Simulation summary

1. indium gallium oxide (amorphous, 1 In per 5 Ga), O atom (bonded to 3 Ga; 2.86 Å from the defect) at interstitial H (charge -1; as H on metal; nearest metals Ga at 1.5 Å, Ga at 2.7 Å, Ga at 2.8 Å, Ga at 2.9 Å and Ga at 3.1 Å): HSE06 on r2SCAN geometries (remark: such values missed their lab check; a learned potential made the glass; usually not the lowest form at this charge) quadrupole coupling C_Q of ¹⁷O 5.63 MHz
2. amorphous oxide with a metal composition of In:Ga:Zn = 3:2:1, O atom (bonded to 1 In and 3 Ga; 2.42 Å from the defect) at interstitial H (charge -1; as H on metal; nearest metals In at 1.8 Å, Ga at 2.0 Å, Zn at 2.0 Å, Ga at 2.8 Å and Ga at 3.1 Å): LAK on r2SCAN geometries (remark: such values missed their lab check; a learned potential made the glass; usually not the lowest form at this charge) quadrupole coupling C_Q of ¹⁷O 4.75 MHz
3. amorphous In-Ga-Zn oxide (In:Ga:Zn = 3:1:1), O atom (bonded to 1 In, 1 Ga and 1 Zn; 2.73 Å from the defect) at an O vacancy (charge +2; the missing O was bonded to 2 In and 2 Zn; nearest metals Zn at 2.1 Å, In at 2.2 Å, In at 2.4 Å, Zn at 3.1 Å and In at 3.8 Å): LAK on r2SCAN geometries (remark: such values missed their lab check; a learned potential made the glass; the sign means little, as η is near 1) quadrupole coupling C_Q of ¹⁷O -2.45 MHz
4. gallium zinc oxide (amorphous, 2 Ga per 1 Zn), O atom (bonded to 3 Ga; 3.23 Å from the defect) at an O vacancy (charge +2; the missing O was bonded to 3 Ga; nearest metals Ga at 1.7 Å, Ga at 1.9 Å, Ga at 2.5 Å, Ga at 3.3 Å and Zn at 3.3 Å): r²SCAN (remark: such values missed their lab check; a learned potential made the glass; includes a lasting rearrangement of the glass) quadrupole coupling C_Q of ¹⁷O 5.10 MHz, field-gradient asymmetry η 0.67
5. amorphous In-Ga-Zn oxide (In:Ga:Zn = 1:4:1), O atom (bonded to 2 In and 1 Ga at 1.85 to 2.13 Å), defect-free, quenched sample 8: LAK on r2SCAN geometries (remark: such values missed their lab check; a learned potential made the glass) quadrupole coupling C_Q of ¹⁷O 4.52 MHz
6. amorphous Ga2O3, O atom (bonded to 3 Ga; 3.53 Å from the defect) (the lower in coupling of 2 such) at interstitial H (charge -1; as a hydroxyl; nearest metals Ga at 2.4 Å, Ga at 2.4 Å, Ga at 2.5 Å, Ga at 3.0 Å and Ga at 3.2 Å): LAK on r2SCAN geometries (remark: such values missed their lab check; a learned potential made the glass; metals trap two of the electrons) quadrupole coupling C_Q of ¹⁷O 5.07 MHz
7. amorphous In-Ga-Zn oxide (In:Ga:Zn = 4:2:3), O atom (bonded to 1 In, 1 Ga and 2 Zn; 2.97 Å from the defect) at an O vacancy (charge 0; the missing O was bonded to 1 In, 1 Ga and 1 Zn; nearest metals Ga at 1.7 Å, Zn at 1.9 Å, In at 2.4 Å, Zn at 3.0 Å and Zn at 3.5 Å): HSE06 on r2SCAN geometries (remark: such values missed their lab check; a learned potential made the glass) quadrupole coupling C_Q of ¹⁷O 3.08 MHz
8. amorphous oxide with a metal composition of In:Ga:Zn = 2:3:1, O atom (bonded to 1 In, 1 Ga and 1 Zn; 1.94 Å from the defect) at interstitial H (charge +1; as a hydroxyl; nearest metals Ga at 2.5 Å, In at 2.6 Å, In at 2.6 Å, In at 2.8 Å and Zn at 3.2 Å): HSE06 on r2SCAN geometries (remark: such values missed their lab check; a learned potential made the glass; includes a lasting rearrangement of the glass) quadrupole coupling C_Q of ¹⁷O -5.39 MHz
9. amorphous In-Ga oxide (In:Ga = 1:2), O atom (neighbours Ga at 1.86 Å (which has 4 O), Ga at 1.89 Å (5 O), In at 2.13 Å (4 O); 3.47 Å from the defect) at interstitial H (charge -1; as H on metal; nearest metals Ga at 1.6 Å, In at 1.9 Å, Ga at 2.9 Å, Ga at 3.3 Å and In at 3.6 Å): LAK on r2SCAN geometries (remark: such values missed their lab check; a learned potential made the glass; usually not the lowest form at this charge) quadrupole coupling C_Q of ¹⁷O 5.93 MHz, field-gradient asymmetry η 0.12
10. gallium zinc oxide (amorphous, 1 Ga per 2 Zn), O atom (bonded to 1 Ga and 2 Zn; 3.28 Å from the defect) at an O vacancy holding one H (charge -1; as H on metal; the missing O was bonded to 3 Ga; nearest metals Ga at 1.5 Å, Ga at 1.9 Å, Ga at 2.0 Å, Zn at 2.5 Å and Zn at 3.4 Å): HSE06 on r2SCAN geometries (remark: such values missed their lab check; a learned potential made the glass; it may ionize in a larger cell; metals trap two of the electrons, and in HSE06 such forms are almost never as stable as charge +1) quadrupole coupling C_Q of ¹⁷O 5.76 MHz
11. indium zinc oxide (amorphous, 5 In per 1 Zn), O atom (bonded to 3 In and 1 Zn; 3.25 Å from the defect) at interstitial H (charge -1; as H on metal; nearest metals Zn at 1.7 Å, In at 2.2 Å, In at 2.4 Å, Zn at 3.1 Å and In at 3.1 Å): LAK on r2SCAN geometries (remark: such values missed their lab check; a learned potential made the glass; usually not the lowest form at this charge; includes a lasting rearrangement of the glass) quadrupole coupling C_Q of ¹⁷O -1.09 MHz
12. amorphous oxide with a metal composition of In:Ga:Zn = 1:2:1, O atom (of a hydroxyl; neighbours Ga at 1.87 Å (which has 4 O), Zn at 2.10 Å (5 O); H at 0.985 Å; 0.98 Å from the defect) at interstitial H (charge +1; as a hydroxyl; nearest metals Ga at 2.4 Å, Ga at 2.8 Å, Ga at 2.8 Å, Zn at 2.8 Å and Ga at 2.9 Å): LAK on r2SCAN geometries (remark: such values missed their lab check; a learned potential made the glass; includes a lasting rearrangement of the glass; the sign means little, as η is near 1) quadrupole coupling C_Q of ¹⁷O 5.28 MHz, field-gradient asymmetry η 0.94
13. amorphous In-Zn oxide (In:Zn = 2:1), O atom (bonded to 3 In and 1 Zn; 3.71 Å from the defect) at an O vacancy holding one H (charge +1; as H on metal; the missing O was bonded to 3 In and 1 Zn; nearest metals In at 2.0 Å, Zn at 2.2 Å, In at 2.2 Å, In at 2.7 Å and Zn at 3.3 Å): LAK on r2SCAN geometries (remark: such values missed their lab check; a learned potential made the glass) quadrupole coupling C_Q of ¹⁷O 3.02 MHz
14. indium zinc oxide (amorphous, 1 In per 3 Zn), O atom (bonded to 2 In and 2 Zn; 3.82 Å from the defect) at an O vacancy (charge +2; the missing O was bonded to 1 In and 3 Zn; nearest metals Zn at 2.3 Å, In at 2.3 Å, Zn at 2.6 Å, Zn at 2.7 Å and Zn at 2.7 Å): LAK on r2SCAN geometries (remark: such values missed their lab check; a learned potential made the glass; the sign means little, as η is near 1) quadrupole coupling C_Q of ¹⁷O -1.16 MHz
15. amorphous oxide with a metal composition of In:Ga:Zn = 1:1:2, O atom (bonded to 1 In and 2 Ga; 3.18 Å from the defect) at an O vacancy (charge 0; the missing O was bonded to 1 Ga and 2 Zn; nearest metals Zn at 1.6 Å, Ga at 1.6 Å, Zn at 2.1 Å, Zn at 3.3 Å and Ga at 3.3 Å): HSE06 on r2SCAN geometries (remark: such values missed their lab check; a learned potential made the glass; includes a lasting rearrangement of the glass) quadrupole coupling C_Q of ¹⁷O 6.15 MHz
16. indium gallium oxide (amorphous, 3 In per 1 Ga), O atom (bonded to 4 In at 2.17 to 2.24 Å), defect-free quenched configuration #5: r2SCAN with semicore states (remark: such values missed their lab check; a learned potential made the glass) quadrupole coupling C_Q of ¹⁷O 2.07 MHz
17. indium gallium oxide (amorphous, 2 In per 1 Ga), O atom (bonded to 1 In and 2 Ga; 2.59 Å from the defect) at interstitial H (charge -1; as H on metal; nearest metals Ga at 1.8 Å, In at 1.9 Å, Ga at 2.5 Å, Ga at 2.9 Å and Ga at 3.1 Å): LAK on r2SCAN geometries (remark: such values missed their lab check; a learned potential made the glass; usually not the lowest form at this charge) quadrupole coupling C_Q of ¹⁷O 6.14 MHz